Simulation summary

WF6 adsorbed on GaN(10-10), with one NH2 on each top Ga and one H on each top N, coverage 1.01 per nm², intact / RPBE-D3//r2SCAN+rVV10 (remark: not checked against measurements; a bond of the surface opens) / adsorption energy (negative if bound): -1.09 eV
MFM capacitor at V = 0 (film: Pca21 HfO2 (111), both electrodes: Ru (0001)), 6 cation planes thick, hcp Ru strained to fit the film, abrupt single-domain model, polarization counted from cubic fluorite, with 1/2 O added and 1/2 H added for each outermost cation at its top interface, polarized away from the top interface, at the interface that the polarization points away from / r2SCAN+rVV10 (remark: not checked against measurements) / distance from the film's outermost cations to the electrode's first plane: 3.41 Å / buckling of the electrode's first plane: 0.27 Å / Bader charge of the nearer half of the electrode: 4.79 e/nm² / mean Bader charge of the film's outermost H: 0.16 e / mean Bader charge of the film's outermost O: -1.21 e / greatest height of the film's H beyond its outermost cations: 2.39 Å